First-principles data

With r2SCAN ΔSCF on r2SCAN+rVV10 geometries, we obtain for a C atom (in C9H21O3Ti; bonded to H, O and 2 C; one of 3 alike) of the adsorbed product of the step Si-H* + Ti(OiPr)4 → Si-Ti(OiPr)3* + iPrOH on H-terminated Si0.5Ge0.5(100)-(2×1) (one H per dimer atom) (surface concentration Γ = 0.82 nm⁻²) (remark: its lab check passed, but had no case like this; one random arrangement of the alloy; the product may have lower forms) a core-level C 1s binding energy (from the vacuum level of the adsorbate-free surface, calibrated to one measured line) of 291.35 eV.
Calculations on an O vacancy holding one H in amorphous In-Ge oxide (In:Ge = 5:1) (charge 0, with H bonded to In at 1.93 Å, In at 2.05 Å, and 2.76 Å from the nearest O) with r²SCAN (remark: a learned potential made the glass) yield a Bader charge of H of -0.49 e.
With HSE, we obtain for a Si vacancy with added H near the interface of nitrided SiO2 on 4H-SiC(11-20) (distance 2.2 Å from interface 1 into 4H-SiC) (remark: one site in one model; the defect moves or rebonds away from this site; includes a wider rearrangement of the stack; the passivant doesn't stay bonded at the defect; its depth differs with its charge; not checked against measurements) a binding energy (positive if bound) relative to a free H atom (charge +1 before and after) of 2.26 eV.
Calculations on SiH3CH3* → SiH2CH3* + H* on F-precovered, Si-terminated tetragonal WSi2(112) (16.9 F/nm²) (supercell area of 1.24 nm²) with optB88-vdW//rev-vdW-DF2 (remark: the same calculation in rev-vdW-DF2 missed its lab check on clean surfaces' barriers; the surface itself rearranges; the layer rearranges into a lower form than its reference; the layer has a lower arrangement that the search missed; counts from the reactant's rearranged layer; the top may be too high, as its layer is in a higher form than the reactant's; may include a further rebuilding of the surface) yield an activation barrier from the adsorbed reactant of 1.85 eV.
Calculations on the yttrium-vacancy pair (Y_La–V_O) in A-type lanthanum oxide (charge +1, spin 1/2, on the O site with 6 La at a mean 2.73 Å, about Cs symmetry, nucleus: La with 7 O at 2.35 to 2.75 Å, 3.82 Å from the atom with the most spin) with r2SCAN on HSE06 geometries (remark: the isotropic part lacks core polarization) yield an isotropic ¹³⁹La hyperfine coupling a of 10.9 MHz and an axial ¹³⁹La hyperfine coupling b (A∥ = a + 2b) of 0.17 MHz.
With harmonic transition-state theory on r2SCAN+rVV10//rev-vdW-DF2, we obtain for the reaction MoCp(CO)2(NO)* + O* → Mo(cyclo[CCHCHCHCH])(CO)2(NO)* + OH* on Mo(110) precovered with 4.6 O per nm² (supercell area of 1.75 nm²) (remark: the same calculation in rev-vdW-DF2 missed its lab check on clean surfaces' barriers; the barrier may be too high, as the path starts above the reactants' lowest state; may be too fast, as any rise to the separated fragments isn't counted) a log10 of the forward rate constant in s⁻¹ (200 °C, per site at unit coverages) of -18.0, a log10 of the forward rate constant in s⁻¹ (300 °C, per site at unit coverages) of -12.5 and a log10 of the forward rate constant in s⁻¹ (400 °C, per site at unit coverages) of -8.6.
With optB88-vdW//rev-vdW-DF2, we obtain for the reaction Ru(CO)2* → Ru(CO)* + CO* on Ru/Si-terminated CsCl-type RuSi(110) precovered with 8.2 SiCl per nm² (0.97 nm² cell) (remark: this method puts whole depositions too far uphill; the surface itself rearranges; the layer rearranges into a higher form than its reference, and a lower one may exist; the layer rearranges into a lower form than its reference; the layer has a lower arrangement that the search missed; the search may have missed a lower arrangement of the layer; the layer is metastable) a reaction energy (each species adsorbed separately) of -2.11 eV.
With HSE06 on r2SCAN geometries, we obtain for an O atom (bonded to 2 Ga and 1 Zn; 3.79 Å from the defect) at interstitial H (charge -1; as H on metal; nearest metals Zn at 1.6 Å, Zn at 1.7 Å, Ga at 2.8 Å, Ga at 3.3 Å and Zn at 3.4 Å) in amorphous GaZnO_x (Ga/Zn = 1/1) (remark: such values missed their lab check; a learned potential made the glass; usually not the lowest form at this charge; includes a lasting rearrangement of the glass) a quadrupole coupling C_Q of ¹⁷O of 6.57 MHz.
With PBEsol on r2SCAN+rVV10 geometries, we obtain for a w-ZnO(0001) capacitor (Ni(111) electrodes, shorted, V = 0) (8 cation layers thick, fcc Ni strained to match the film, abrupt interfaces, single domain) (remark: the same calculation in r2SCAN+rVV10 missed its lab check; a band edge is near the Fermi level in r2SCAN+rVV10, so carriers may spill into the film; includes any change in the interface's bonding) a change in the electron barrier on polarization switching (pointing away from the electrode minus toward it) of -0.66 eV.
Calculations on Ag on Hf's site in HfZrO4 [Pc] (net spin 1 μB at charge 0 and 0 μB at charge -1) with HISS yield a mass-weighted displacement ΔQ between the charge states (0/-1) of 2.41 amu^½ Å and a largest displacement of an atom between the charge states (0/-1) of 0.23 Å.
Calculations on an In atom (bonded to 5 O; 2.62 Å from the defect) at interstitial H (charge +1; as a hydroxyl; nearest metals Zn at 2.3 Å, In at 2.4 Å, In at 2.6 Å, In at 2.7 Å and In at 3.5 Å) in a-InGaZnO (In:Ga:Zn = 3:2:1) with HSE06 on r2SCAN geometries (remark: such values missed their lab check, which had only other elements; a learned potential made the glass) yield a quadrupole coupling C_Q of ¹¹⁵In of 204 MHz.
Calculations on a surface Hf atom (bonded to 4 O, and to O of the adsorbate; 0.8 Å below the adsorbate-free surface's top heavy atom) beside intact adsorbed HCOOH on clean m-HfO2(001) (surface concentration Γ = 0.95 nm⁻²) with HSE06 ΔSCF on r2SCAN+rVV10 geometries (remark: its lab check passed, but had no case like this; the surface is metastable, as it has a lower form; at best metastable, as a reacted form is lower; a bond of the surface opens; less sure for a transition metal in a compound) yield a core-level Hf 4f7/2 binding-energy shift (relative to the substrate's own line) of -0.15 eV.
With DD-PBE0 on HSE06 geometries, we obtain for Co on Si's site in Si2N2O [Cmc21] (charge +1, spin 3, about C1 symmetry) a net spin on all the Co atoms of 3.12 electrons, a net spin on all the N atoms of 2.35 electrons, a net spin on all the O atoms of 0.45 electrons and a net spin on all the Si atoms of 0.07 electrons.
Calculations on a bilayer of GaSe-type Ga2SSe (Se-Ga-Ga-S from the bottom) on GaSe in AbbA BccB stacking (stacking sequence read from the bottom up, capital letters denote anions, lattice-matched by strain) with optB86b-vdW (remark: not checked against measurements; sensitive to the choice of valence shells) yield an interlayer spacing between the facing atomic planes of 3.234 Å.
With r2SCAN+rVV10, we obtain for a bilayer of GaSe-type GaInS2 (S-In-Ga-S from the bottom) on ZrS2 in AbC AccA stacking (sites lettered from the bottom, anions in capitals, strained to a common lattice) (remark: not checked against measurements) a valence band maximum relative to the vacuum above (at 0.21 of the way from Γ to K) of -6.270 eV, a share of the valence band maximum on layer 1 from the bottom of 26 %, a share of the valence band maximum on layer 2 from the bottom of 74 %, a conduction band minimum relative to the vacuum above (at M) of -4.858 eV, a share of the conduction band minimum on layer 1 from the bottom of 99 % and a share of the conduction band minimum on layer 2 from the bottom of 1 %.
Calculations on dissociative electron attachment to gas-phase WOCl4(py) yielding WOCl4⁻ and pyridine (py: pyridine) with B2GP-PLYP-D3(BJ)//ωB97X-D3(BJ) (remark: not checked against measurements) yield a thermochemical threshold energy at 0 K of -2.33 eV.
Calculations on the gas-phase proton-transfer reaction RhCl(CO)2 + CH3CH2OH → Rh(CH3CH2O)(CO)2 + HCl with ωB97M-V//ωB97X-D3(BJ) yield a Eckart tunneling factor at the highest transition state (100 °C) of 1, a Eckart tunneling factor at the highest transition state (200 °C) of 1, a Eckart tunneling factor at the highest transition state (300 °C) of 1 and a Eckart tunneling factor at the highest transition state (400 °C) of 1.
Calculations on tellurium replacing oxygen in α-alumina (μ_tot(q = +2) = 0 μB, μ_tot(q = +1) = 1 μB) with HISS yield a mass-weighted displacement ΔQ between the charge states (+2/+1) of 2.76 amu^½ Å and a largest displacement of an atom between the charge states (+2/+1) of 0.25 Å.
Calculations on adsorbed Al(CH3)3 splitting into adsorbed Al(CH3)2 and adsorbed CH3 on the Al-terminated (110) facet of Al3Ti, precovered with 3.6 N(CH3)2 nm⁻² (supercell area of 1.4 nm²) with RPBE//rev-vdW-DF2 (remark: the layer rearranges into a higher form than its reference, and a lower one may exist; an adsorbed state may be short-lived; the barrier may be far too high, as the top wasn't joined to the reactant; no saddle, as the path falls straight to the products; further bonds break past the saddle) yield an energy of the proposed path's top above the separately adsorbed products of 1.16 eV.
With r2SCAN molecular dynamics, we obtain for the recoil ejection of RuH from the surface of Ru(0001), with a full layer of H in fcc hollows (RuH incl. shared ligands, outward surface-normal recoil of 8.631 eV (one trajectory), 9 Ru-Ru, 2 Ru-H, 2 H-Ru surface bonds, Ru 1.04 Å below the top atom, 1.01 nm² cell, 0 K, fragment: kicked atoms plus attached ligands, detached ones removed) a rise of the departing fragment (at 140.86 fs) of 3.50 Å and a rise of the departing fragment (at 187.72 fs) of 4.00 Å.
Calculations on the band of the Ga-O stretch of O bonded to Ga and Mo (mixed with the Mo-O stretch of O bonded to Ga and Mo; one mode per cell) at the reacting site after the step O-MoO2Cl* + H2O → O-MoO2(OH)* + HCl (earlier: MoO2Cl2 binds at O-H and loses Cl as HCl) on a-InGaZnO4 (6.9 OH/nm²) (1.2 nm² surface cell) with GGA-PBEsol (remark: not checked against measurements; one small patch, and a learned potential made the glass; the product may have lower forms) yield an infrared intensity (per cell, field normal to the surface) of 19 km/mol.
Calculations on the indium-sulfur pair (In_Ga–S_O) in monoclinic gallium oxide (charge +1, spin 1/2, on the O site with 3 Ga at a mean 1.91 Å and the Ga site with 6 O at a mean 2.00 Å, about C1 symmetry, nucleus: Ga with 5 O at 1.93 to 2.08 Å and 1 S at 2.34 Å, 2.34 Å from the atom with the most spin) with DD-PBE0 on HSE06 geometries (remark: this charge is never the stable one; the isotropic part lacks core polarization) yield an isotropic ⁶⁹Ga hyperfine coupling a of -28.6 MHz and an axial ⁶⁹Ga hyperfine coupling b (A∥ = a + 2b) of 0.44 MHz.
With r2SCAN ΔSCF on r2SCAN+rVV10 geometries, we obtain for a C atom (bonded to 2 N, and to Si of the surface) of intact adsorbed 1,3-dimethylimidazol-2-ylidene on non-crystalline SiO2 carrying 4.1 fluorine atoms per nm² of surface (surface concentration Γ = 0.69 nm⁻²) (remark: not checked against measurements; one small patch, and a learned potential made the glass; the surface is metastable, as it has a lower form) a core-level C 1s binding-energy shift (relative to C bonded to 2 N in gaseous IMe) of 2.21 eV, an initial-state part of the C 1s shift (relative to C bonded to 2 N in gaseous IMe) of 3.14 eV and a final-state (screening) part of the C 1s shift (relative to C bonded to 2 N in gaseous IMe) of -0.93 eV.
Calculations on polar Pca2₁ ZrO2 with cation-site fractions of 12.5% Sc and 6.25% Mo (no applied stress, one SQS realization with cell contents Zr26Sc4Mo2O64) with GGA-PBEsol (remark: not checked against measurements) yield a lattice constant a of 5.256 Å, a lattice constant b of 5.033 Å and a lattice constant c of 5.058 Å.